{"formula": "rock salt aluminum nitride", "case": "(110) surface plane, 10.0 Å slab", "xc": "LAK", "ionization potential (IP) [eV]": 4.69, "measured": "AlN (P63mc): ionisation energy = 9.5 eV (air-exposed epitaxial film, unchanged after sputter and anneal, synchrotron ARUPS)"}
{"formula": "CoPtSi2", "sg": "Pmn2_1, #31", "case": "neutral Co-on-Si antisite (site 1 of 2), 32-atom supercell, referenced to the pure elements", "xc": "DFT-PBEsol", "formation enthalpy [eV]": 2.77}
{"formula": "HfTiSi4", "sg": "F222", "case": "(110) surface, 8.5 Å film", "xc": "DFT-PBE", "DOS near E_F (about ±0.2 eV) [states/eV per atom]": 0.632}
{"formula": "Cd2ZnS2Se", "sg": "I-4m2, #119", "case": "(100) surface plane, 6.1 Å slab", "xc": "PET-OMat-S (machine-learned potential)", "specific surface energy [J/m²]": 0.35}
{"formula": "TiZr2SiO8", "sg": "C2/m, #12", "xc": "DFT-r2SCAN", "conduction-band effective mass [mₑ]": 1.15}
{"formula": "HfZrMo2W2", "sg": "Imm2, #44", "xc": "DFT-r2SCAN", "remark": "doubtful: it includes the strain energy of another functional's geometry", "E_form [eV per atom]": -0.15}
{"formula": "CsI (cesium iodide)", "sg": "Fm-3m, #225", "case": "(001) surface plane, 7.6 Å slab", "xc": "DFT-r2SCAN", "remark": "doubtful: it includes the strain energy of another functional's geometry", "specific surface energy [J/m²]": 0.08}
{"formula": "Rh (rhodium metal)", "sg": "Fm-3m, #225", "xc": "DFT-PBEsol", "DOS near E_F (about ±0.2 eV) [states/eV per atom]": 1.267, "average band velocity magnitude at E_F [10⁵ m/s]": 6.208}
{"formula": "InGaAsSb", "sg": "Pmm2, #25", "case": "Cd atom occupying an In lattice site, 25% Cd-doped, -1.5% (001) epitaxial strain ({001} in tetragonal indexing)", "xc": "DFT-PBEsol", "a-axis length [Å]": 4.226, "b-axis length [Å]": 4.260, "c lattice constant [Å]": 6.254, "average distance from the impurity site to the 4 nearest atoms [Å]": 2.677, "relative change in mean atomic volume [%]": 0.596}
{"formula": "Sn2SeTe", "sg": "P2_1/m, #11", "case": "2D sheet, 2-layer", "xc": "optB86b-vdW", "electron affinity χ [eV]": 3.67}
{"formula": "Mg3Au", "sg": "P63/mmc", "xc": "rSCAN", "DOS near E_F (about ±0.4 eV) [states/eV per atom]": 0.295}
{"formula": "zinc blende cadmium selenide", "case": "(110) surface plane, 4.4 Å slab", "xc": "DFT-PBE", "mean nearest-neighbour distance [Å]": 2.594, "vertical distance between the film's topmost and bottommost nuclei [Å]": 2.608, "min. internuclear distance [Å]": 2.594}
{"formula": "CdI2-type hafnium disulfide", "case": "2D sheet, 2-layer", "xc": "DFT-PBE", "ionization potential (IP) [eV]": 6.55}
{"formula": "CdHgTe2", "sg": "P-4m2, #115", "xc": "DFT-PBEsol", "mass density [g/cm³]": 6.850, "mean nearest-neighbour distance [Å]": 2.815, "average distance d_avg from Cd to the 4 nearest atoms [Å]": 2.813, "average distance d_avg from Hg to the 4 nearest atoms [Å]": 2.822}
{"formula": "Hf2TiCN2", "sg": "I4/mmm", "case": "neutral N vacancy, 30-atom cell, from the pure elements", "xc": "DFT-r2SCAN", "formation enthalpy [eV]": 3.88}
{"formula": "SnO2 (tin dioxide)", "sg": "P3_121, #152", "xc": "DFT-PBE", "static relative permittivity": 7.6, "measured": "SnO2 (cassiterite, P42/mnm): static permittivity = 14 (natural mineral, dielectric-liquid separation method)"}